Simulation summary

According to RPBE ΔSCF on r²SCAN+rVV10 geometries, a C atom (bonded to 3 H and C) of intact adsorbed MeCHO on bare Mo(110) (coverage 0.89 per nm²) (remark: not checked against measurements) has a core-level C 1s binding-energy shift (relative to C bonded to 3 H and C in gaseous MeCHO, after adding the adsorbate-free surface's work function) of -2.24 eV.
At the PBEsol ΔSCF on r²SCAN+rVV10 geometries level, a C atom (bonded to H and 2 C, and to 2 Ir of the surface; C-C 1.47 to 1.51 Å, C-surface Ir 2.21 to 2.54 Å) of intact adsorbed CoCp2 on adsorbate-free Ir (111) facet (surface coverage 0.98 nm⁻²) (remark: not checked against measurements; partly dissociated, with a bond stretched by over 18%) shows a core-level C 1s binding-energy shift (relative to C bonded to 4 H in gaseous CH4, after adding the adsorbate-free surface's work function) of -0.79 eV.
According to PBEsol ΔSCF on r²SCAN+rVV10 geometries, a C atom (bonded to 3 H and Al; one of 3 alike) of intact adsorbed AlMe3 on β-Si3N4 (0001) with surface densities of 6.0 nm⁻² for NH2 and 6.0 nm⁻² for NH (surface coverage 0.67 nm⁻²) (remark: not checked against measurements) has a core-level C 1s binding-energy shift (relative to C bonded to 3 H and Al in gaseous AlMe3) of -2.55 eV.
At the r²SCAN ΔSCF level, the (Mg_Hf–C_O) defect complex in monoclinic hafnium(IV) oxide (P21/c) (charge +2, on the O site with 3 Hf at 2.04 to 2.14 Å, atom: C with 2 O at 1.31 to 1.34 Å, 1 Mg at 2.34 Å and 2 Hf at 2.41 to 2.61 Å, part of the defect) (remark: such values missed their lab check; less sure, as charge may have moved towards the hole) shows a core-level C 1s binding-energy shift (relative to interstitial C at charge +4) of -3.47 eV and a final-state (screening) part of the C 1s shift (relative to interstitial C at charge +4) of -0.46 eV.
At the r²SCAN ΔSCF on r²SCAN+rVV10 geometries level, a C atom (bonded to 2 H, C and In; one of 3 alike) of intact adsorbed InEt3 on α-cristobalite SiO2(101) surface with 4.9 single silanol groups per nm² (surface coverage 0.61 nm⁻²) (remark: not checked against measurements) shows a core-level C 1s binding-energy shift (relative to C bonded to 2 H, C and In in gaseous InEt3) of -0.55 eV, an initial-state part of the C 1s shift (relative to C bonded to 2 H, C and In in gaseous InEt3) of -0.04 eV and a final-state (screening) part of the C 1s shift (relative to C bonded to 2 H, C and In in gaseous InEt3) of -0.51 eV.
According to r²SCAN ΔSCF on r²SCAN+rVV10 geometries, a C atom (bonded to 2 H and 2 C; one of 2 alike) of intact adsorbed tricarbonyl(1,3-cyclohexadiene)ruthenium on bare RuAl(110) (coverage 1.00 per nm²) (remark: not checked against measurements; a charge-transfer final state, so the main line may lie higher) has a core-level C 1s binding-energy shift (relative to C bonded to 2 H and 2 C in gaseous Ru(chd)(CO)3, after adding the adsorbate-free surface's work function) of -1.25 eV and a final-state (screening) part of the C 1s shift (relative to C bonded to 2 H and 2 C in gaseous Ru(chd)(CO)3, after adding the adsorbate-free surface's work function) of -1.56 eV.
According to r²SCAN ΔSCF on r²SCAN+rVV10 geometries, a C atom (in C5H9N2, which has no bond to the surface; bonded to 3 H and N; one of 2 alike) of reacted 1,3-dimethylimidazol-2-ylidene (turned into C5H9N2 (with H from the slab, with no bond to the surface)) on Si0.5Ge0.5(100)-(2×1):H with one H per dimer atom (surface coverage 0.82 nm⁻²) (remark: not checked against measurements; one random arrangement of the alloy; other products may be lower) has a core-level C 1s binding-energy shift (relative to C bonded to 3 H and N in gaseous IMe) of -0.69 eV, an initial-state part of the C 1s shift (relative to C bonded to 3 H and N in gaseous IMe) of 1.16 eV and a final-state (screening) part of the C 1s shift (relative to C bonded to 3 H and N in gaseous IMe) of -1.85 eV.
According to r²SCAN ΔSCF on r²SCAN+rVV10 geometries, a C atom (bonded to 3 C and Ru; one of 3 alike) of intact adsorbed (2,4-dimethylpentadienyl)(ethylcyclopentadienyl)ruthenium on 0.25 ML O(hcp)/Ru(0001)-(2×2) (surface coverage 0.99 nm⁻²) (remark: not checked against measurements) has a core-level C 1s binding-energy shift (relative to C bonded to 3 C and Ru in gaseous Ru(EtCp)(dmpd), 1.42, 1.43, 1.50 and 2.23 Å from its heavy neighbours, after adding the adsorbate-free surface's work function) of 0.41 eV, an initial-state part of the C 1s shift (relative to C bonded to 3 C and Ru in gaseous Ru(EtCp)(dmpd), 1.42, 1.43, 1.50 and 2.23 Å from its heavy neighbours, after adding the adsorbate-free surface's work function) of 2.03 eV and a final-state (screening) part of the C 1s shift (relative to C bonded to 3 C and Ru in gaseous Ru(EtCp)(dmpd), 1.42, 1.43, 1.50 and 2.23 Å from its heavy neighbours, after adding the adsorbate-free surface's work function) of -1.62 eV.
According to RPBE ΔSCF on r²SCAN+rVV10 geometries, a C atom (bonded to 3 H and S) of intact adsorbed MeSH on clean NiAl(110) surface (surface coverage 1.08 nm⁻²) (remark: not checked against measurements) has a core-level C 1s binding-energy shift (relative to C bonded to 3 H and S in gaseous MeSH, after adding the adsorbate-free surface's work function) of -1.69 eV.
At the PBEsol ΔSCF on r²SCAN+rVV10 geometries level, a C atom (in CH3; bonded to 3 H, and to 2 Rh of the surface) of reacted AlMe2Cl (split into CH3AlCl (on Rh) and CH3 (on Rh)) on adsorbate-free Rh (111) facet (surface coverage 1.01 nm⁻²) (remark: not checked against measurements; other products may be lower) shows a core-level C 1s binding-energy shift (relative to C bonded to 3 H and Al in gaseous AlMe2Cl, after adding the adsorbate-free surface's work function) of -0.81 eV.
At the PBEsol ΔSCF on r²SCAN+rVV10 geometries level, a C atom (in C9H17HfN2; bonded to 3 H and N; one of 4 alike) of the adsorbed product of the step HfCp(NMe2)3 → Hf(C5H5)(NMe2)2* + NMe2* on bare TiN(100) (coverage 0.86 per nm²) (remark: not checked against measurements; the program warned about the relaxation's electronic state; the product may have lower forms; the hole is probably overscreened in this small cell) shows a core-level C 1s binding-energy shift (relative to C bonded to 3 H and N in gaseous HfCp(NMe2)3, after adding the adsorbate-free surface's work function) of -1.45 eV.
At the HSE06 ΔSCF on r²SCAN+rVV10 geometries level, a C atom (bonded to 3 H and Zn, and to Zn of the surface) of intact adsorbed ZnMe2 on InGaZnO4 (amorphous, bare surface) (surface coverage 0.86 nm⁻²) (remark: not checked against measurements; one small patch, and a learned potential made the glass; at best metastable, as a reacted form is lower) shows a core-level C 1s binding-energy shift (relative to C bonded to 3 H and Zn in gaseous ZnMe2) of 0.78 eV.
At the r²SCAN ΔSCF on r²SCAN+rVV10 geometries level, a C atom (bonded to O and Co, and to Co of the surface) of intact adsorbed CoCp(CO)2 on uncovered (111) face of CoSi2 with a terminal silicon–cobalt–silicon trilayer (surface coverage 0.91 nm⁻²) (remark: not checked against measurements; partly dissociated, with a bond stretched by over 18%) shows a core-level C 1s binding-energy shift (relative to C bonded to O and Co in gaseous CoCp(CO)2, after adding the adsorbate-free surface's work function) of -1.78 eV, an initial-state part of the C 1s shift (relative to C bonded to O and Co in gaseous CoCp(CO)2, after adding the adsorbate-free surface's work function) of 1.18 eV and a final-state (screening) part of the C 1s shift (relative to C bonded to O and Co in gaseous CoCp(CO)2, after adding the adsorbate-free surface's work function) of -2.96 eV.
At the PBEsol ΔSCF on r²SCAN geometries level, the (Cl_C–C_Si) defect complex in 4H-carborundum (4H polytype, charge +1, on the C site with 4 Si at 1.88 to 1.90 Å and the Si site with 4 C at 1.88 to 1.89 Å, atom: C with 3 C at 1.61 to 1.62 Å, part of the defect) (remark: such values missed their lab check) shows a core-level C 1s binding-energy shift (relative to the mean over C's sites in the perfect crystal) of 1.58 eV.
At the RPBE ΔSCF on r²SCAN+rVV10 geometries level, a C atom (in C2H5S; bonded to 2 H, C and S) of reacted EtSH (split into C2H5S (on Si) and H (on Si)) on clean (010) face of orthorhombic NiSi (Pnma, shortest axis b) (surface coverage 0.89 nm⁻²) (remark: not checked against measurements; the thin slab distorts; the surface is metastable, as it has a lower form; other products may be lower) shows a core-level C 1s binding-energy shift (relative to C bonded to 2 H, C and S in gaseous EtSH, after adding the adsorbate-free surface's work function) of -1.97 eV.
According to r²SCAN ΔSCF on r²SCAN+rVV10 geometries, a C atom (in C4H10N; bonded to 3 H and C, and to Ti of the surface) of reacted Ta(NtBu)(NEt2)3 (split into C12H29N3Ta (on Si and Ti) and C4H10N (on Si and Ti)) on bare C54-TiSi2(001) (coverage 0.64 per nm²) (remark: not checked against measurements; the thin slab distorts; the surface is metastable, as it has a lower form; other products may be lower) has a core-level C 1s binding-energy shift (relative to C bonded to 3 H and C in gaseous Ta(NtBu)(NEt2)3, 1.53 Å from its heavy neighbour, after adding the adsorbate-free surface's work function) of -1.17 eV, an initial-state part of the C 1s shift (relative to C bonded to 3 H and C in gaseous Ta(NtBu)(NEt2)3, 1.53 Å from its heavy neighbour, after adding the adsorbate-free surface's work function) of 1.07 eV and a final-state (screening) part of the C 1s shift (relative to C bonded to 3 H and C in gaseous Ta(NtBu)(NEt2)3, 1.53 Å from its heavy neighbour, after adding the adsorbate-free surface's work function) of -2.24 eV.
According to PBEsol ΔSCF on r²SCAN+rVV10 geometries, a C atom (in C7H5CoO2; bonded to O and Co, and to Si of the surface) of reacted CoCp(CO)2 (inserted into a surface Si-Si bond) on F–Si(100)(2×1) with one Si–F bond per dimer atom (surface coverage 0.85 nm⁻²) (remark: not checked against measurements; other products may be lower) has a core-level C 1s binding-energy shift (relative to C bonded to O and Co in gaseous CoCp(CO)2) of -1.98 eV.
According to PBEsol ΔSCF on r²SCAN+rVV10 geometries, a C atom (bonded to H, N and C; one of 2 alike) of intact adsorbed pyridine on adsorbate-free Cu (111) facet (surface coverage 1.14 nm⁻²) (remark: not checked against measurements) has a core-level C 1s binding-energy shift (relative to C bonded to H, N and C in gaseous pyridine, after adding the adsorbate-free surface's work function) of -1.18 eV.
At the PBEsol ΔSCF on r²SCAN+rVV10 geometries level, a C atom (in C2H6Al; bonded to 3 H and Al) of the adsorbed product of the step AlMe3 → AlMe2* + Me* on bare W(110) (coverage 0.88 per nm²) (remark: not checked against measurements; the product may have lower forms) shows a core-level C 1s binding-energy shift (relative to C bonded to 3 H and Al in gaseous AlMe3, after adding the adsorbate-free surface's work function) of -1.24 eV.
At the PBEsol ΔSCF on r²SCAN+rVV10 geometries level, a C atom (in C4F2; bonded to 2 C, and to Ta of the surface) of reacted hexafluorobutadiene (split into C4F2 (on N and Ta) and 4 × F (on Ta)) on distorted form of the adsorbate-free c-TaN(100) surface (surface coverage 0.65 nm⁻²) (remark: not checked against measurements; the thin slab distorts; the surface is metastable, as it has a lower form; the slab is probably too thin, so it may be 0.4 eV off; other products may be lower) shows a core-level C 1s binding-energy shift (relative to C bonded to 2 C and F in gaseous C4F6, after adding the adsorbate-free surface's work function) of -7.31 eV.
According to HSE06 ΔSCF on r²SCAN+rVV10 geometries, a C atom (in C6H15O3Si; bonded to 3 H and C; one of 3 alike) of the adsorbed product of the step O-H* + Si(OEt)4 → O-Si(OEt)3* + EtOH on hydroxylated alpha-phase Al2O3 (0001) with 15.3 × 10¹⁴ bridging OH groups per cm² (surface coverage 0.73 nm⁻²) (remark: not checked against measurements; the product may have lower forms) has a core-level C 1s binding-energy shift (relative to C bonded to 3 H and C in gaseous Si(OEt)4) of -0.55 eV.
At the HSE06 ΔSCF on r²SCAN geometries level, B on C's site next to a vacancy of C in C (Fd-3m) (charge +1, atom: C with 3 C at 1.53 to 1.56 Å and 1 B at 1.54 Å, 1.5 Å from the defect) (remark: such values missed their lab check) shows a core-level C 1s binding-energy shift (relative to the perfect crystal) of -0.39 eV.
According to PBEsol ΔSCF on r²SCAN geometries, the (F_i–C_Ge) defect complex in germanium (at the measured lattice, charge +1, atom: C with 4 Ge at 2.03 to 2.11 Å, part of the defect) (remark: such values missed their lab check; one k-point can split like atoms by about 0.3 eV; less sure, as charge may have moved towards the hole) has a core-level C 1s binding-energy shift (relative to C on Ge's site at charge 0) of 0.14 eV.
At the r²SCAN ΔSCF on r²SCAN+rVV10 geometries level, a C atom (in C5HF6O2, which has no bond to the surface; bonded to O and 2 C; one of 2 alike) of reacted hexafluoroacetylacetone (enol) (split into C5HF6O2 (with no bond to the surface) and H (on N)) on amorphous Si2N2O with 1.7 NH2, 3.4 OH and 3.4 NH per nm² (surface coverage 0.85 nm⁻²) (remark: not checked against measurements; one small patch, and a learned potential made the glass; the surface is metastable, as it has a lower form; other products may be lower) shows a core-level C 1s binding-energy shift (relative to C bonded to O and 2 C in gaseous Hhfac, 1.31, 1.36 and 1.52 Å from its heavy neighbours) of -2.60 eV, an initial-state part of the C 1s shift (relative to C bonded to O and 2 C in gaseous Hhfac, 1.31, 1.36 and 1.52 Å from its heavy neighbours) of -1.63 eV and a final-state (screening) part of the C 1s shift (relative to C bonded to O and 2 C in gaseous Hhfac, 1.31, 1.36 and 1.52 Å from its heavy neighbours) of -0.97 eV.